formula & symmetry & method & remark & ΔH$_{mix}$ relative to ZrTi$_{2}$ (P$\bar{6}$m2) and ZrNb$_{2}$ (P$\bar{6}$m2) [meV per atom] \\
\hline
Zr$_{2}$TiNb$_{3}$ & P$\bar{6}$m2 & r2SCAN & doubtful: the cell and its end members may not have kept one structure & 20.45 \\